Calculations on BaMgAu2Zn (C2) with BEEF-vdW (remark: doubtful: it includes the strain energy of another functional's geometry) yield a formation energy of -0.56 eV per atom.
Calculations on InAlCl6 (C2) with HSE06+BSE yield a binding energy of the lowest direct exciton of 1.296 eV, an energy of the lowest bright exciton of 4.292 eV and a refractive index at 589 nm with excitons of 1.930.
Calculations on Cu2HfTe3 (C2/m) (-3.6% uniaxial strain along [100]) with DFT-HSE06 yield a calculated smallest direct gap of 0.961 eV, an energy relative to the unstrained cell of 8.822 meV/atom and a uniaxial stress, positive in tension of -3.011 GPa.
Calculations on rhombohedral P (-1% uniaxial strain along [1-100]) with N12 yield a density of states within about 0.2 eV of the Fermi level of 0.163 states/eV per atom and a mean Fermi velocity of 6.266 10⁵ m/s.
Calculations on TaRuCoAl (Pmmm) with DFT-PBEsol yield a formation energy of -0.46 eV per atom.
With SevenNet-0 (machine-learned potential), we obtain for CuLi2InF6 (R3) a formation energy of -2.34 eV per atom.
With SCAN, we obtain for ZrRuSi (P-62m) a density of states within about 0.2 eV of the Fermi level of 0.420 states/eV per atom.
With WC, we obtain for 8H-SiC (P63mc) (-1.6% biaxial strain in the (11-20) plane) a hole mass (harmonic mean over directions) of 0.588 m_e. Measurements on unstrained SiC (4H, P63mc) find a hole mass of 1 m_e (300 K).